Calculated properties

Q: What does GGA-PBE give for Al3PAs2 [#44] (-1.5% [010] uniaxial strain)?
A: The cell volume per atom is 22.5 Å³/atom.

Task: estimate the HSEsol result for Sc2Ga2AlN5 [#119].
Answer: calculated minimum vertical band gap 3.409 eV

Q: What does GGA-PBEsol give for GaAl2P3 [#156] (under biaxial strain of -2.4% in the (0001) plane)?
A: The hole eff. mass (directional harmonic avg.) is 0.299 m_e.

Q: What does MS2 give for Sn3SSeTe [#156] (fixed Ge3SSeTe cell)?
A: The calculated band gap is 0.00 eV.

Q: What does DFT-LDA give for HfSi2C3 [#156]?
A: The average DOS within approximately ±0.2 eV of the Fermi level is 0.239 states/eV per atom.

Q: What does GGA-PBEsol give for Cs2K3LiO2Te [#115]?
A: The calculated minimum vertical band gap is 0.630 eV.

Task: estimate the PET-OMat-S (machine-learned potential) result for In2MnFeO6 [#146] (remark: not the ground state; without LO-TO splitting).
Answer: highest optical phonon frequency at Γ 552 cm-1

Task: estimate the r²SCAN result for In2GaAlSe6 [#187].
Answer: bulk modulus B 67 GPa